Simulation summary

HfRh (Pnma) / DFT (r2SCAN) / enthalpy of formation -0.92 eV atom⁻¹; vs lab value: HfRh (phase not stated): formation enthalpy -191.6 kJ/mol (standard enthalpy, calorimetry at 1400 K, high-temperature mixing calorimetry)
BaCuAuP (P4/nmm) / DFT (r2SCAN) / imaginary part of the dielectric constant due to interband transitions at 3 eV 7.6 / imaginary part of the dielectric constant due to interband transitions at 5 eV 6.9
NbFeRuGa (F-43m) / DFT (r2SCAN) / incompressibility 202 GPa
Ti2Pd3Zn (P4mm) / DFT (r2SCAN) / (ρλ)_max (worst transport axis) 30.9 ×10⁻¹⁶ Ω m²
Pb6Sb2AsI3 (C2/m) / r2SCAN+rVV10 / enthalpy of formation -0.34 eV atom⁻¹
NiPdB (Fdd2) / DFT (r2SCAN) / n(Ni 3d) per atom summed over filled states 8.8 / Ni 3d-band center vs. EF (occupied states) -2.49 eV / n(Pd 4d) per atom summed over filled states 9.2 / Pd 4d-band center vs. EF (occupied states) -3.62 eV / n(B 2p) per atom summed over filled states 2.5 / B 2p-band center vs. EF (occupied states) -4.62 eV
Sr2CaMoO6 (Pmmn) / DFT (r2SCAN) / hole effective mass along the a axis 0.90 m₀ / effective hole mass along the crystallographic c axis 2.1 m₀ / mh* (∥ b) 20 m₀
Ba2NiPuO6 (Fm-3m) / r2SCAN+U shifted to the HSE06 gap / α at 589 nm (direct transitions only) 0.00 per μm / ideal solar cell efficiency for a 0.5 μm thick absorber with direct absorption only 6.1 %
Ca3Ce2UAs6 (C2/m) / r2SCAN+rVV10 / Ce-site μ_spin magnitude (incl. SOC) 0.61 μ_B / U-site μ_spin magnitude (incl. SOC) 1.44 μ_B
C24H30Fe4O14 (P-1) / r2SCAN+rVV10 / 24 component of the elastic stiffness tensor in Voigt notation -2.5 GPa / 25 component of the elastic stiffness tensor in Voigt notation 0.4 GPa / 26 component of the elastic stiffness tensor in Voigt notation 15.2 GPa / 34 component of the elastic stiffness tensor in Voigt notation 0.3 GPa / 35 component of the elastic stiffness tensor in Voigt notation 10.7 GPa / 36 component of the elastic stiffness tensor in Voigt notation 3.0 GPa
Sc6AsP2S3 (C2/m) / DFT (r2SCAN) / density of states at the Fermi energy 0.36 per eV per atom
Y4ZnBi (F-43m) / DFT (r2SCAN) / n(Bi 6p) per atom summed over filled states 3.8 / Bi 6p-band center vs. EF (occupied states) -2.96 eV